Within harmonic transition-state theory on RPBE//rev-vdW-DF2, the reaction CH3C(CH2)NC(CH3)N* → CH3C(CH2)N* + CH3CN* on Cu(111) is found to have a log10(k<sub>1</sub>/s⁻¹), forward step, T = 200 °C of -1.3, a log10(k<sub>1</sub>/s⁻¹), forward step, T = 300 °C of 1.3, a log10(k<sub>1</sub>/s⁻¹), forward step, T = 400 °C of 3.2 and a log10 of the reverse rate constant in s⁻¹ at 300 °C, per site at unit coverages of 4.8. Within a collision-limit estimate on r2SCAN-D4//PBE0-D3(BJ), the gas-phase reaction GeH2(NMe2)2 → GeH(NMe2)2 + H (remark: not checked against measurements) is found to have a log10(k∞,max/s⁻¹) at 200 °C of -17.5, a log10(k∞,max/s⁻¹) at 300 °C of -11.4 and a log10(k∞,max/s⁻¹) at 400 °C of -7.2. gaseous GeF3Br⁻ (doublet, anion of: bromotrifluorogermane) was studied in ωB97X-D3(BJ), where its maximum Hirshfeld spin population ρ<sub>s</sub>(F) equals 0.12 and its Hirshfeld spin population ρ<sub>spin</sub>(Br) equals 0.32. Within DFT-HSE06, N on As's site next to a vacancy of As in zinc-blende GaAs (F-43m) (in its lowest form at each charge) is found to have an ε(+1/-1) − E<sub>VBM</sub> at ΔV/V = -1.5% (hydrostatic) of 0.718 eV, an ε(+1/-1) − E<sub>VBM</sub> at ΔV/V = +1.5% (hydrostatic) of 0.834 eV, a charge transition level ε(+1/-1) relative to the VBM at -2% biaxial strain in the (001) plane, most favorable defect orientation of 0.494 eV, a charge transition level ε(+1/-1) relative to the VBM at +2% biaxial strain in the (001) plane, most favorable defect orientation of 0.705 eV, a Fermi level above E<sub>V</sub> at which the stable charge state changes between +1 and -1, for the lowest-energy defect orientation at -1% strain under uniaxial stress along [110] of 0.700 eV and a Fermi level above E<sub>V</sub> at which the stable charge state changes between +1 and -1, for the lowest-energy defect orientation at +1% strain under uniaxial stress along [110] of 0.766 eV.